α-quartz SiO₂(0001), fully dehydroxylated, Si–O–Si bridged, etch step (*O)3SiF + HF(g) + H2O(g) → (*O)2SiF2 + *OH + H2O(g) (HF breaking the Si-O back bond, with H2O as the proton's relay; once the site has reacted with 1 HF), 1.44 nm² surface cell by RPBE//r²SCAN+rVV10 (remark: not checked against measurements; a better way to the gas may need less) → desorption energy of the gaseous product 0.12 eV